| Formula | System | Functional | Remark | Stable defect charge at E_F − E_V = 0, with E_V that of InP [e] | Lowest-energy charge state with the Fermi level at the InP CBM [e] |
|---|---|---|---|---|---|
| In vacancy near the Al2O3/InP(001) interface with In termination | interface 1 (Al2O3 on the upper cation-terminated (001) face of InP), 3.5 Å into InP, bonded to 4 P | TASK | one site in one model; shallow levels aren't counted; the defect moves or rebonds away from this site | 1 | -3 |